{"compound": "NiLa", "space_group": "Cmcm", "method": "DFT (PBE)", "magnetic moment [μ_B/atom]": 0.00}
{"compound": "RhSiTe", "space_group": "P3̄m1", "method": "r2SCAN+D4", "magnetic moment [μ_B/atom]": 0.00}
{"compound": "Ag4TiS4", "space_group": "I-42m", "method": "r2SCAN+rVV10", "magnetic moment [μ_B/atom]": 0.00}
{"compound": "spinel CdY₂Se₄", "space_group": "Fd3̄m", "method": "r2SCAN+rVV10", "magnetic moment [μ_B/atom]": 0.00}
{"compound": "Na3Ce2Th", "space_group": "P-3m1", "method": "r2SCAN meta-GGA", "remark": "the magnetic order is undecided", "magnetic moment [μ_B/atom]": 0.47}
{"compound": "Sr2ScSn2", "space_group": "P4/mbm", "method": "r2SCAN meta-GGA", "magnetic moment [μ_B/atom]": 0.00}
{"compound": "PtSrP", "space_group": "P2₁/c", "method": "r2SCAN meta-GGA", "magnetic moment [μ_B/atom]": 0.00}
{"compound": "AlRh₃BaP₂", "space_group": "P4/nmm", "method": "r2SCAN meta-GGA", "magnetic moment [μ_B/atom]": 0.00}
{"compound": "Ni₂Th₂La", "space_group": "Cmmm", "method": "r2SCAN+rVV10", "magnetic moment [μ_B/atom]": 0.00}
{"compound": "Cd4Te3S", "space_group": "Pmm2", "method": "r2SCAN+rVV10", "magnetic moment [μ_B/atom]": 0.00}
{"compound": "pyrite FeS₂", "method": "r2SCAN+rVV10", "magnetic moment [μ_B/atom]": 0.00}
{"compound": "ZrTi4C5", "space_group": "I4/m", "method": "r2SCAN meta-GGA", "magnetic moment [μ_B/atom]": 0.00}
{"compound": "AlPtLi₂", "space_group": "F4̄3m", "method": "DFT (PBE)", "magnetic moment [μ_B/atom]": 0.00}
{"compound": "HgCaO₂", "space_group": "P6₃/mmc", "method": "r2SCAN+rVV10", "magnetic moment [μ_B/atom]": 0.00}
{"compound": "CuBaP", "space_group": "P6₃/mmc", "method": "DFT (PBE)", "magnetic moment [μ_B/atom]": 0.00}
{"compound": "NiEr₂Te₂", "space_group": "P4̄m2", "method": "r2SCAN meta-GGA", "remark": "4f moments left out", "magnetic moment [μ_B/atom]": 0.00}